[HSE06] Rb3U2TiTe6 (C2/m, no. 12): calculated minimum direct band gap = 0.77 eV
[r2SCAN+U] MgCoFeO4 (P4_122, no. 91): average Bader charge of Mg = 1.75 e, average Bader charge of Co = 1.52 e, average Bader charge of Fe = 1.92 e, average Bader charge of O = -1.30 e
[r2SCAN + spin-orbit coupling] BiPdSbO6 (P-31c, no. 163) (remark: The undoped crystal's own electrons and holes change the coefficient by 10 μV/K or more up to 10¹⁸ per cm³ at 900 K, and the second set's often at heavier doping and lower temperature too. Those values hang on the gap, and on giving electrons and holes the same relaxation time. r2SCAN usually makes a gap too narrow. HSE06 gives these bands a gap of 2.10 eV): ni(600 K) = 1.1e+15 cm^-3
[r2SCAN+rVV10] P-6m2 LiPd(10-10) on Pm-3m PdCu3(100) (remark: the work of separation and contact potential missed their lab checks): work of separation = 2.77 J/m^2, contact potential difference Φ(LiPd) − Φ(PdCu3) = -1.51 eV
[r²SCAN] BaSrTa2O7 (Immm, no. 71), Va_Ba^{×}, Ba-rich (remark: ends as Sr on Ba's site, 4.8 Å from a vacancy of Sr): formation energy E_f = 9.9 eV
[r2SCAN with HSE06 band edges] ilmenite-type LiNbO3 (R-3), W on Nb's site (remark: further charges may be stable): ZPL energy for hole capture by the -1 charge state = 4.42 eV, lattice relaxation energy for hole capture by the -1 charge state = 1.39 eV, mean energy of the phonons coupled to hole capture by a centre of charge -1 = 58 meV, free-to-bound emission peak (radiative hole capture, initial q = -1) = 3.03 eV, spectral width of the emission at T = 300 K (h⁺ capture, initial q = -1) = 0.74 eV
[r2SCAN + spin-orbit coupling] Mn3Cr3S8 (R-3m, no. 166): chromium orbital moment m_orb for S ∥ c = -0.017 Bohr magnetons, orbital moment of Cr for a-axis magnetisation = -0.017 Bohr magnetons
[HSE06] Cs2Hg2NiBr8 (C2/m, no. 12): maximum absolute site-projected moment within Ni spheres = 1.67 Bohr magnetons